Simulation summary

Task: estimate the ωB97X-D3(BJ) result for the gas-phase silylation Ti(CH3CH(CH3)O)4 + Si2H6 → Ti(CH3CH(CH3)O)3(SiH3) + SiH3OCH(CH3)2.
Answer: length of the new titanium–silicon bond in the first reaction product 2.54 Å, Mayer bond order of the new Ti-Si bond in the first product 0.88, Hirshfeld partial charge on the Ti atom of the first product 0.49 e, length of the newly formed Si–O bond in the second product 1.64 Å, MBO(Si–O) for the new bond in the second product 1.13 and Hirshfeld charge of the silicon atom in the second product 0.37 e